At the r²SCAN level, hexagonal La2Cr2B3 (P6/mmm) shows a magnetization M of 0.23 μ_B/atom.
According to r²SCAN, monoclinic CaLaMgTaO6 (P2_1) has a modulus of rigidity of 83 GPa and a Young's modulus of elasticity of 211 GPa.
According to r2SCAN+rVV10, monoclinic ScSbF6 (P2_1) has a calculated electronic band gap of 5.00 eV.
According to r²SCAN, a (10-11)-oriented hexagonal HfNbMn4 surface (P6_3mc) has a γ_surf of 2.31 J m⁻².
At the r2SCAN+rVV10 level, trigonal Mo3PN4 (P3m1) (remark: the magnetic order is undecided) shows a magnetization M of 0.00 μ_B/atom.
At the HSE06 level, orthorhombic Mg3VO4 (Cmmm) shows a calculated electronic band gap of 3.24 eV.
At the r²SCAN level, zinc blende MnSe shows a magnetization M of 0.00 μ_B/atom.
According to B3LYP, orthorhombic Ta3N3SeS2 (Pmmn) has a calculated direct band gap of 1.77 eV, a calculated band gap in the presence of spin-orbit coupling of 1.78 eV, a mass density of 4.45 g/cc and an E_hull (compound itself excluded from the hull) of 6 meV per atom.
According to r²SCAN, tetragonal Cr2OsO6 (P4_2/mnm) has a mass density of 7.15 g/cc, an E_hull (compound itself excluded from the hull) of -34 meV per atom and an energy of cohesion of 5.45 eV per atom.
At the r2SCAN+rVV10 level, a (112)-oriented tetragonal Li2HgTe2 surface (I-42d) shows a γ_surf of 0.22 J m⁻².
According to r²SCAN, monoclinic La2Mg3Ge3 (C2/m) has an E_form of -0.70 eV per atom.
According to r²SCAN, Ti2CuBe3 (P63/mmc) has a bulk modulus B_0 of 135 GPa.